Computed values

InAs, Te incorporated on the As sublattice, defect charge of +1 by DFT-r2SCAN (remark: the host's gap nearly or wholly closes in this functional) → Te–In bond-stretching force constant (4 nearest In neighbours) 3.2 eV/Å²